1. F6Rb2Te in I4/m, #87: r2SCAN computed smallest direct gap including spin–orbit coupling (SOC) 4.41 eV
2. CdTi in P4/nmm, #129: r2SCAN computed energy gap 0.00 eV
3. Cl2F4K2Sn in I4/mmm, #139: r2SCAN mean K Bader volume 21.5 Å^3, mean Sn Bader volume 10.2 Å^3, mean Cl Bader volume 37.1 Å^3, mean F Bader volume 17.4 Å^3
4. Yb4Mg4Fe3H22 in P-43m: r2SCAN H 1s orbital occupancy per atom 1.2, hydrogen 1s band centre (filled states only, Fermi level at zero) -5.84 eV
5. Ca2Pt4Al3Si in P-4m2: r2SCAN electronic DOS at the Fermi energy 0.45 per eV per atom
6. As2Hf6Rh in P-62m, #189: r2SCAN optical absorption per unit volume of a small spherical particle in water between 400 and 700 nm 14 μm²/μm³, optical absorption per unit volume of a small spherical particle in water between 700 and 1350 nm 4.0 μm²/μm³
7. Ce2P6Sr3Th in C2/m, #12: r2SCAN+rVV10 shifted to the HSE06 gap zero-frequency electronic refractive index 3.38, high-frequency relative permittivity 11.4, real part of the complex refractive index at 589 nm 3.40, birefringence in the long-wavelength limit 0.364, 589 nm birefringence 0.726, absorption threshold for vertical transitions at α = 1 μm⁻¹ 1.48 eV
8. ordered Y2Mg0.5Zn0.5Ru in R-3m, #166: r2SCAN optical absorption per unit volume of a small spherical particle in water between 400 and 700 nm 16 μm²/μm³, optical absorption per unit volume of a small spherical particle in water between 700 and 1350 nm 8.2 μm²/μm³